Simulation summary

r2SCAN gives orthorhombic Zr$_{3}$RhO (Cmcm) an abs. cross section per particle volume (small sphere in water, 400–700 nm) of 17 μm²/μm³ and an abs. cross section per particle volume (small sphere in water, 700–1350 nm) of 4.7 μm²/μm³.